Calculated properties

PET-OMAD-S (machine-learned potential) run on ScGa2AlN4 (space group Cmmm, no. 65) finished: lowest optical phonon at the zone centre (negative if imaginary) = 141.7 cm⁻¹